HfSiC₂ (P3m1, No. 156) was studied in PBE, where its ΔEf equals -0.1 eV per atom. HfZr₂O₆ (C2, No. 5) was studied in PBE, where its average electron effective mass equals 0.64 mₑ. Ge₃Sn (P6₃mc, No. 186) was studied in PET-OMat-S (machine-learned potential), where its cell volume per atom equals 27 Å^3/atom. Mg₂ZnO₃ (C2/m, No. 12) ((001) plane strained biaxially by -3%) was studied in rigid-ion Morse (force field), where its cell volume per atom equals 9 Å^3/atom.